First-principles data

[r2SCAN+rVV10] W on Hf's site near the interface of amorphous HfO2 on monolayer WS2, 5.7 Å into the amorphous HfO2 from interface 1, at a site bonded to 6 O (remark: one site in one model; one charge is only metastable; the same calculation in HSE06 missed its lab check): CTL (+1/0) referenced to the VBM of single-layer WS2 = 2.10 eV